First-principles data

## a free-standing (111) film of 5 cation layers cut from polar orthorhombic (Pca21) ZrO2, polar axis c, with 4 × (O added as a peroxide) on each face per 46 Å² cell
LDA on r2SCAN+rVV10 geometries results
remark: not checked against measurements
E<sub>vac</sub> at the face with positive polarisation charge referenced to E<sub>vac</sub> at the face with negative polarisation charge: -0.98 eV

## freestanding Hf<sub>0.5</sub>Zr<sub>0.5</sub>O<sub>2</sub> membrane with (101) faces and 8 cation layers, derived from the polar oIII polymorph (Pca2_1), c as the polar axis, Hf and Zr alternating plane by plane, 3 O removed from each face of the 37 Å² slab cell with 2 F added for each one
r2SCAN on r2SCAN+rVV10 geometries results
remark: not checked against measurements; it may have no barrier to the lower form; only metastable
E<sub>vac</sub> at the face with positive polarisation charge referenced to E<sub>vac</sub> at the face with negative polarisation charge: -1.36 eV